Calculated properties

Within r²SCAN on r²SCAN+rVV10 geometries, the reaction Si-O + H2O → Si-OH + H-O of one molecule with one Si-O bond in densified amorphous SiO2 (at one 1.62 Å bond picked as typical, with the attacked Si bonded to 4 O, and the leaving O to 2 Si at an angle of 137° to the bond) (remark: barely checked against measurements; the glass is a bond-switching model; other bonds change too; probably about 0.2 eV too low, to judge by coupled cluster on molecules; includes the molecule's move from another atom, where it may react more easily; the attacked bond doesn't fully break) is found to have an activation energy relative to the molecule's lowest-energy state next to the bond of 2.00 eV.

The reaction O-H* + HfCp2Cl2 → O-Hf(C5H5)Cl2* + CpH (HfCp2Cl2 = dichlorobis(cyclopentadienyl)hafnium) on amorphous Al2O3 film surface with an areal OH density of 7.2/nm² (1.11 nm² cell) was studied in ωB97M-V//r²SCAN+rVV10 (remark: r2SCAN+rVV10 missed its lab check on barriers; one patch of a glass that a learned potential made; the slab has a lower form), where its activation energy from the adsorbed state equals 1.18 eV and its energy of the transition state with respect to the separated reactants equals -0.34 eV.

Within RPBE//r²SCAN+rVV10, the reaction H* + H* → H2(g) (recombinative desorption) at neighbouring atoms of two dimers in one row (Si-H and Si-H) on otherwise clean Si (001)-2×1 surface with +1.5% in-plane lattice strain (2.44 nm² cell) (remark: r2SCAN+rVV10 missed its lab check on barriers; a bare dimer is flat rather than buckled in some state; on this stretched face a flat dimer may be lower) is found to have an activation energy of 2.06 eV and a reverse barrier height with respect to the products in their adsorbed state of 0.21 eV.

The reaction N-H* + SiH2Cl2 → N-SiH2Cl* + HCl (first ligand exchange) on β-phase Si3N4(0001) with surface group densities of 6.0 nm⁻² (NH2) and 6.0 nm⁻² (NH) (1.50 nm² cell) was studied in HSE06-D3(BJ)//r²SCAN+rVV10 (remark: r2SCAN+rVV10 missed its lab check on barriers; the saddle may be that of another motion), where its activation barrier relative to the adsorbed state equals 0.36 eV, its E_TS − E(separated reactants) equals -0.35 eV, its reverse barrier height with respect to the products in their adsorbed state equals 0.43 eV and its E_a,overall incl. desorption (largest energy increase from any state to a later one) equals 0.72 eV.

Within r²SCAN+rVV10, the reaction CH3* + H* → CH4(g) (recombinative desorption) at the two atoms of the upper terrace's last dimer (Si-CH3 and Ge-H) on otherwise clean Si(001)-2×1 with rebonded SB steps (4.73 nm² cell) (remark: this method missed its lab check on barriers; a structure isn't fully relaxed; the steps were kept buckled, though a level form with spins is lower in some methods) is found to have an activation energy of 2.49 eV and a reverse barrier height with respect to the products in their adsorbed state of 1.13 eV.

Within r²SCAN+rVV10, the reaction FC6H4NH2 → C6H5FN* + H* (by C-H scission) on bare W(110) (1.13 nm² cell) (remark: this method missed its lab check on barriers) is found to have an activation energy from the adsorbed state of 0.94 eV and an energy of the transition state with respect to the separated reactants of -2.60 eV.

The reaction benzotriazole → C6H4N3* + H* (by N-H scission) on amorphous HfO2 with 6.7 OH per nm² (1.19 nm² cell) was studied in rev-vdW-DF2//r²SCAN+rVV10 (remark: r2SCAN+rVV10 missed its lab check on barriers; one patch of a glass that a learned potential made), where its activation energy from the adsorbed state equals 0.16 eV and its energy of the transition state with respect to the separated reactants equals -1.24 eV.

Within rev-vdW-DF2//r²SCAN+rVV10, the reaction AsH3(g) → AsH2* + H* (dissociative adsorption; AsH2 goes to the Si atom and H to the Sb atom) at the two atoms of one dimer (bare Si and bare Sb) on clean Si(001)-(2×1) (2.36 nm² cell) (remark: r2SCAN+rVV10 missed its lab check on barriers; a barrierless path may exist; a lower path may exist; the adsorbed state is at another site) is found to have an activation barrier relative to the adsorbed state of 1.09 eV.